DFT results

Ba2In5Ga3 (space group C222, orthorhombic), Al_In (site 2 of 4), site fraction 1/15
functional: HSE
density of states within about 0.4 eV of the Fermi level: 0.236 states/eV per atom

ZrTa4Nb3N8 (space group P3m1, trigonal), S_N (site 6 of 8), 3.12% S doping
functional: r²SCAN
density of states within about 0.4 eV of the Fermi level: 0.210 states/eV per atom

MnAsSe2S2 (space group P-1, triclinic)
functional: r2SCAN+rVV10
energy of formation: -0.4 eV per atom

BaSrF2(11-20) slab (space group R-3m, rhombohedral), 6.6 Å thin film
functional: PET-MAD-S 1.6 (machine-learned potential)
surface energy: 0.4 J/m²

LaPdP(11-20) slab (space group P63/mmc, hexagonal), 8.5 Å thin film
functional: HSE
remark: doubtful: it includes the strain energy of another functional's geometry
surface energy: 1.2 J/m²

TiOCl (titanium(III) oxychloride) (space group Pmmn, orthorhombic)
functional: rev-vdW-DF2
density of states within about 0.2 eV of the Fermi level: 0.521 states/eV per atom

Sb2Se2Te (space group R-3m, rhombohedral), Ag_Sb, site fraction 1/14
functional: r2SCAN50
remark: doubtful
theoretical widest gap near the Fermi level: 1.872 eV
theoretical gap between filled and empty levels: 1.872 eV

Cu2WO4 (space group P-1)
functional: vdW-DF
remark: doubtful: it includes the strain energy of another functional's geometry
energy of formation: -1.5 eV per atom